Simulation summary

tetragonal NiIn6 [P4/mmm] / r²SCAN / energy above hull 68 meV/atom
rhombohedral Sc2Mg2C [R-3m] / r²SCAN / energy above hull 2 meV/atom / cohesive energy 4.18 eV/atom / states at Fermi level 0.35 per eV per atom / unenhanced Sommerfeld coefficient 4.15 mJ/(mol K²)
B19 NbPt / r²SCAN / energy above hull 18 meV/atom / states at Fermi level 0.54 per eV per atom / unenhanced Sommerfeld coefficient 2.54 mJ/(mol K²)
tetragonal V2CrZn [P4/mmm] / r²SCAN / energy above hull 75 meV/atom
LuAsSe [Pnma] / r²SCAN / energy above hull 14 meV/atom / states at Fermi level 0.009 per eV per atom / unenhanced Sommerfeld coefficient 0.06 mJ/(mol K²)
monoclinic AgNiPd2O6 [C2/m] / r²SCAN+U / energy above hull 54 meV/atom
tetragonal Ti5PdIn4 [P4/mmm] / r²SCAN / energy above hull 14 meV/atom / states at Fermi level 0.47 per eV per atom / unenhanced Sommerfeld coefficient 11.0 mJ/(mol K²)
orthorhombic Zr2PtCu [Amm2] / r²SCAN / energy above hull 20 meV/atom / cohesive energy 5.90 eV/atom / states at Fermi level 0.68 per eV per atom / unenhanced Sommerfeld coefficient 6.40 mJ/(mol K²) / formation energy with spin-orbit coupling -0.668 eV/atom